{"formula": "monolayer MoS2 on a polar monolayer of CuGaP2Se6", "case": "2×2 on 1×1 cells, the polar layer strained to fit, the polar layer's dipole away from MoS2, which lies on its side without the Cu", "xc": "rev-vdW-DF2", "remark": "not checked against measurements", "interlayer binding energy [meV/Å²]": 17.56, "interlayer spacing between the facing atomic planes [Å]": 3.340, "electrostatic potential step (vacuum above minus below) [V]": -0.409}
{"formula": "parallel bilayer of PtS2 sliding from AbC AbC to AbC BcA stacking", "case": "registry given bottom first, anions in caps", "xc": "LDA", "remark": "not checked against measurements; the LDA lacks long-range dispersion", "interlayer binding energy (in AbC AbC stacking) [meV/Å²]": 20.23}
{"formula": "3-layer stack of H-MoTe2 in AbA BcB AbA stacking", "case": "registry given bottom first, anions in caps", "xc": "r2SCAN+rVV10", "remark": "not checked against measurements", "interlayer binding energy (per interface) [meV/Å²]": 21.39, "electrostatic potential step (vacuum above minus below) [mV]": 0.0, "out-of-plane 2D polarization (positive upward) [pC/m]": 0.000}
{"formula": "a bilayer of α-In2Se3-type In2S3 (fourfold side down) sliding from AbBcA BcCaB to AbBcA CaAbC stacking", "case": "sites lettered from the bottom, anions in capitals", "xc": "LDA", "remark": "not checked against measurements; rough, as the gap is nearly or fully closed; a layer's own planes slip at some shifts, so it may keep its form only by symmetry; the LDA lacks long-range dispersion", "interlayer binding energy (in AbBcA BcCaB stacking) [meV/Å²]": 10.15}
{"formula": "5-layer stack of BN in Ab Ba Cb Ba Ab stacking", "case": "registry given bottom first, anions in caps", "xc": "LDA", "remark": "not checked against measurements; the LDA lacks long-range dispersion", "interlayer binding energy (per interface) [meV/Å²]": 10.14}
{"formula": "bilayer SnSe2 in antiparallel alignment as it slides from the AbC AcB to the AbC BaC configuration", "case": "εxx = εyy = -2%, atomic planes listed from the bottom, A/B/C for anions and a/b/c for cations", "xc": "rev-vdW-DF2", "remark": "not checked against measurements; sensitive to the choice of valence shells", "interlayer binding energy [meV/Å²]": 18.65, "sliding barrier [meV per unit cell]": 21.55, "sliding barrier per area [meV/Å²]": 1.759, "peak interlayer shear stress [MPa]": 409}
{"formula": "4-layer WS2 slab with stacking order AbA-BcB-AbA-BaB", "case": "registry given bottom first, anions in caps", "xc": "r2SCAN+rVV10", "remark": "not checked against measurements", "interlayer binding energy (per interface) [meV/Å²]": 22.34, "electrostatic potential step (vacuum above minus below) [mV]": 0.9, "out-of-plane 2D polarization (positive upward) [pC/m]": 0.008}
{"formula": "4-layer WSe2 with AbA CaC AcA CbC stacking", "case": "registry given bottom first, anions in caps", "xc": "r2SCAN+rVV10", "remark": "not checked against measurements", "interlayer binding energy (per interface) [meV/Å²]": 22.03, "electrostatic potential step (vacuum above minus below) [mV]": 0.0, "out-of-plane 2D polarization (positive upward) [pC/m]": 0.000}
{"formula": "monolayer WS2 on a polar monolayer of CuInP2S6", "case": "2×2 on 1×1 cells, the polar layer strained to fit, the polar layer's dipole away from WS2, which lies on its side without the Cu", "xc": "optB86b-vdW", "remark": "not checked against measurements", "interlayer binding energy [meV/Å²]": 19.34, "interlayer spacing between the facing atomic planes [Å]": 3.270, "electrostatic potential step (vacuum above minus below) [V]": -0.415}
{"formula": "bilayer of GaSe-type In2SSe (Se-In-In-S from the bottom) on InSe sliding from AbbA BccB to AbbA CaaC stacking", "case": "stacking listed bottom to top, anions in uppercase, layers strained to a common in-plane lattice constant", "xc": "LDA", "remark": "not checked against measurements; the LDA lacks long-range dispersion", "interlayer binding energy (in AbbA CaaC stacking) [meV/Å²]": 10.23}
{"formula": "bilayer of MoSSe (Se-Mo-S from the bottom) on WSe2 sliding from AbA BaB to AbA CbC stacking", "case": "stacking listed bottom to top, anions in uppercase, layers strained to a common in-plane lattice constant", "xc": "rev-vdW-DF2", "remark": "not checked against measurements; sensitive to the choice of valence shells", "interlayer binding energy (in AbA BaB stacking) [meV/Å²]": 23.03, "sliding barrier (out of AbA BaB stacking) [meV per unit cell]": 30.54, "sliding barrier per area (out of AbA BaB stacking) [meV/Å²]": 3.313, "sliding barrier (out of AbA CbC stacking) [meV per unit cell]": 2.70, "peak interlayer shear stress (out of AbA BaB stacking) [MPa]": 668}
{"formula": "trilayer MoS2–WS2–WS2 stacked AbA–CaC–AcA from the bottom up", "case": "stacking listed bottom to top, anions in uppercase, layers strained to a common in-plane lattice constant", "xc": "LDA", "remark": "not checked against measurements; the LDA lacks long-range dispersion", "interlayer binding energy (per interface) [meV/Å²]": 12.56}
{"formula": "single-layer HfS2 stacked on polar single-layer Ga2S3 with the α-In2Se3 structure", "case": "1×1 stacked on 1×1, lattice mismatch accommodated by straining the polar layer, polarized away from HfS2 with its sixfold-coordinated side in contact", "xc": "rev-vdW-DF2", "remark": "not checked against measurements", "interlayer binding energy [meV/Å²]": 18.42, "interlayer spacing between the facing atomic planes [Å]": 2.970, "electrostatic potential step (vacuum above minus below) [V]": -1.377}
{"formula": "a 5-layer stack of MoS2 in AbA BaB CbC BaB AbA stacking", "case": "sites lettered from the bottom, anions in capitals", "xc": "LDA", "remark": "not checked against measurements; the LDA lacks long-range dispersion", "interlayer binding energy (per interface) [meV/Å²]": 12.73}
{"formula": "a bilayer of WSSe (Se-W-S from the bottom) on WSe2 sliding from AbA BaB to AbA CbC stacking", "case": "sites lettered from the bottom, anions in capitals, strained to a common lattice", "xc": "optB86b-vdW", "remark": "not checked against measurements; sensitive to the choice of valence shells", "interlayer binding energy (in AbA BaB stacking) [meV/Å²]": 25.36, "sliding barrier (out of AbA BaB stacking) [meV per unit cell]": 29.72, "sliding barrier per area (out of AbA BaB stacking) [meV/Å²]": 3.225, "sliding barrier (out of AbA CbC stacking) [meV per unit cell]": 2.36, "peak interlayer shear stress (out of AbA BaB stacking) [MPa]": 652}
{"formula": "single-layer GaSe topped by a parallel ZrSe2 monolayer that slides to take the stacking sequence from AbbA BcA to AbbA CaB", "case": "stacking listed bottom to top, anions in uppercase, layers strained to a common in-plane lattice constant", "xc": "rev-vdW-DF2", "remark": "not checked against measurements; sensitive to the choice of valence shells", "interlayer binding energy (in AbbA BcA stacking) [meV/Å²]": 17.98, "sliding barrier (out of AbbA BcA stacking) [meV per unit cell]": 22.88, "sliding barrier per area (out of AbbA BcA stacking) [meV/Å²]": 1.853, "sliding barrier (out of AbbA CaB stacking) [meV per unit cell]": 6.80, "peak interlayer shear stress (out of AbbA BcA stacking) [MPa]": 363}
{"formula": "a bilayer of α-In2Se3-type Ga2Se3 (fourfold side down) sliding from AbBcA BaAcB to AbBcA CbBaC stacking", "case": "sites lettered from the bottom, anions in capitals", "xc": "rev-vdW-DF2", "remark": "not checked against measurements; rough, as the gap is nearly or fully closed; sensitive to the choice of valence shells", "interlayer binding energy (in AbBcA BaAcB stacking) [meV/Å²]": 16.78, "peak interlayer shear stress (out of AbBcA BaAcB stacking) [MPa]": 291}
{"formula": "4-layer MoSe2 slab with stacking order AbA-BcB-AbA-BaB", "case": "registry given bottom first, anions in caps", "xc": "r2SCAN+rVV10", "remark": "not checked against measurements", "interlayer binding energy (per interface) [meV/Å²]": 21.84, "electrostatic potential step (vacuum above minus below) [mV]": 0.6, "out-of-plane 2D polarization (positive upward) [pC/m]": 0.005}
{"formula": "bilayer SnS2 in antiparallel alignment as it slides from the AbC AcB to the AbC BaC configuration", "case": "εxx = εyy = +2%, atomic planes listed from the bottom, A/B/C for anions and a/b/c for cations", "xc": "rev-vdW-DF2", "remark": "not checked against measurements; sensitive to the choice of valence shells", "interlayer binding energy [meV/Å²]": 16.96, "sliding barrier [meV per unit cell]": 22.35, "sliding barrier per area [meV/Å²]": 1.835, "peak interlayer shear stress [MPa]": 430}
{"formula": "antiparallel bilayer of CdBr2 on InSe sliding from AbbA BaC to AbbA CbA stacking", "case": "stacking listed bottom to top, anions in uppercase, layers strained to a common in-plane lattice constant", "xc": "rev-vdW-DF2", "remark": "not checked against measurements; sensitive to the choice of valence shells", "interlayer binding energy (in AbbA CbA stacking) [meV/Å²]": 13.78, "sliding barrier (out of AbbA CbA stacking) [meV per unit cell]": 17.53, "sliding barrier per area (out of AbbA CbA stacking) [meV/Å²]": 1.256, "sliding barrier (out of AbbA BaC stacking) [meV per unit cell]": 14.06, "peak interlayer shear stress (out of AbbA CbA stacking) [MPa]": 270}
{"formula": "a bilayer of WSSe (Se-W-S from the bottom) on MoSSe (Se-Mo-S from the bottom) sliding from AbA BaB to AbA CbC stacking", "case": "sites lettered from the bottom, anions in capitals, strained to a common lattice", "xc": "optB86b-vdW", "remark": "not checked against measurements; sensitive to the choice of valence shells", "interlayer binding energy (in AbA BaB stacking) [meV/Å²]": 25.47, "sliding barrier (out of AbA BaB stacking) [meV per unit cell]": 24.82, "sliding barrier per area (out of AbA BaB stacking) [meV/Å²]": 2.750, "sliding barrier (out of AbA CbC stacking) [meV per unit cell]": 4.71, "peak interlayer shear stress (out of AbA BaB stacking) [MPa]": 597}
{"formula": "heterostructure of GaSe-type monolayer AlTe on polar monolayer α-In2Se3", "case": "1×1 on 1×1 cells, the polar layer strained to fit, the polar layer's dipole towards GaSe-type AlTe, which lies on its fourfold side", "xc": "rev-vdW-DF2", "remark": "not checked against measurements", "interlayer binding energy [meV/Å²]": 16.49, "interlayer spacing between the facing atomic planes [Å]": 3.160, "electrostatic potential step (vacuum above minus below) [V]": 1.306}
{"formula": "monolayer BN on a polar monolayer of CuInP2Se6", "case": "√7×√7 on 1×1 cells, rotated by 19°, the polar layer strained to fit, the polar layer's dipole towards BN, which lies on its side with the Cu", "xc": "rev-vdW-DF2", "remark": "not checked against measurements", "interlayer binding energy [meV/Å²]": 15.96, "interlayer spacing between the facing atomic planes [Å]": 3.440, "electrostatic potential step (vacuum above minus below) [V]": 0.492}
{"formula": "single-layer ZrSe2 stacked on polar single-layer Ga2Se3 with the α-In2Se3 structure", "case": "1×1 stacked on 1×1, lattice mismatch accommodated by straining the polar layer, polarized away from ZrSe2 with its sixfold-coordinated side in contact", "xc": "optB86b-vdW", "remark": "not checked against measurements", "interlayer binding energy [meV/Å²]": 22.53, "interlayer spacing between the facing atomic planes [Å]": 3.000}
{"formula": "bilayer of α-In2Se3 (fourfold side down) sliding from AbBcA BaAcB to AbBcA CbBaC stacking", "case": "registry given bottom first, anions in caps", "xc": "optB86b-vdW", "remark": "not checked against measurements; rough, as the gap is nearly or fully closed; a layer's own planes slip at some shifts, so it may keep its form only by symmetry; sensitive to the choice of valence shells", "interlayer binding energy (in AbBcA CbBaC stacking) [meV/Å²]": 19.91, "peak interlayer shear stress (out of AbBcA CbBaC stacking) [MPa]": 358}
{"formula": "monolayer ZrSe2 on a polar monolayer of α-In2Se3-type In2S3", "case": "1×1 on 1×1 cells, the polar layer strained to fit, the polar layer's dipole away from ZrSe2, which lies on its sixfold side", "xc": "r2SCAN+rVV10", "remark": "not checked against measurements", "interlayer binding energy [meV/Å²]": 17.16, "interlayer spacing between the facing atomic planes [Å]": 3.030, "electron transfer from the polar layer to ZrSe2 [×10¹² cm⁻²]": -1.85}
{"formula": "3-layer stack of GaS in AbbA CaaC AccA stacking", "case": "registry given bottom first, anions in caps", "xc": "r2SCAN+rVV10", "remark": "not checked against measurements", "interlayer binding energy (per interface) [meV/Å²]": 15.49, "electrostatic potential step (vacuum above minus below) [mV]": 10.3, "out-of-plane 2D polarization (positive upward) [pC/m]": 0.091}
{"formula": "parallel bilayer of HfS2 on H-MoTe2 sliding from AbA BcA to AbA CaB stacking", "case": "stacking listed bottom to top, anions in uppercase, layers strained to a common in-plane lattice constant", "xc": "rev-vdW-DF2", "remark": "not checked against measurements; rough, as the gap is nearly or fully closed; sensitive to the choice of valence shells", "interlayer binding energy (in AbA BcA stacking) [meV/Å²]": 21.87, "sliding barrier (out of AbA BcA stacking) [meV per unit cell]": 34.65, "sliding barrier per area (out of AbA BcA stacking) [meV/Å²]": 3.144, "sliding barrier (out of AbA CaB stacking) [meV per unit cell]": 2.23, "peak interlayer shear stress (out of AbA BcA stacking) [MPa]": 563}
{"formula": "antiparallel (AP) bilayer with SnSe2 above ZrSe2 in the sliding transition from initial AbC AcB to final AbC BaC stacking", "case": "stacking listed bottom to top, anions in uppercase, layers strained to a common in-plane lattice constant", "xc": "rev-vdW-DF2", "remark": "not checked against measurements; sensitive to the choice of valence shells", "interlayer binding energy (in AbC AcB stacking) [meV/Å²]": 18.97, "sliding barrier (out of AbC AcB stacking) [meV per unit cell]": 23.15, "sliding barrier per area (out of AbC AcB stacking) [meV/Å²]": 1.849, "sliding barrier (out of AbC BaC stacking) [meV per unit cell]": 7.44, "peak interlayer shear stress (out of AbC AcB stacking) [MPa]": 378}
{"formula": "single-layer PtSe2 stacked on polar single-layer CuInP2Se6", "case": "√3×√3 overlayer rotated by 30° on a 1×1 polar layer strained to match it, the polar layer's out-of-plane polarization pointing into PtSe2, which sits on the side holding the Cu", "xc": "rev-vdW-DF2", "remark": "not checked against measurements", "interlayer binding energy [meV/Å²]": 20.17, "interlayer spacing between the facing atomic planes [Å]": 3.010, "electrostatic potential step (vacuum above minus below) [V]": 0.051}
{"formula": "monolayer GaSe-type GaTe on a polar monolayer of α-In2Se3", "case": "1×1 on 1×1 cells, the polar layer strained to fit, the polar layer's dipole away from GaSe-type GaTe, which lies on its sixfold side", "xc": "r2SCAN+rVV10", "remark": "not checked against measurements", "interlayer binding energy [meV/Å²]": 16.51, "interlayer spacing between the facing atomic planes [Å]": 3.200, "electrostatic potential step (vacuum above minus below) [V]": -1.012, "electron transfer from the polar layer to GaSe-type GaTe [×10¹² cm⁻²]": -7.55}
{"formula": "bilayer of GaSe-type Ga2SSe (Se-Ga-Ga-S from the bottom) on H-MoTe2 sliding from AbA BccB to AbA CaaC stacking", "case": "stacking listed bottom to top, anions in uppercase, layers strained to a common in-plane lattice constant", "xc": "optB86b-vdW", "remark": "not checked against measurements; sensitive to the choice of valence shells", "interlayer binding energy (in AbA BccB stacking) [meV/Å²]": 21.82, "sliding barrier (out of AbA BccB stacking) [meV per unit cell]": 19.74, "sliding barrier per area (out of AbA BccB stacking) [meV/Å²]": 1.762, "sliding barrier (out of AbA CaaC stacking) [meV per unit cell]": 11.25, "peak interlayer shear stress (out of AbA BccB stacking) [MPa]": 397}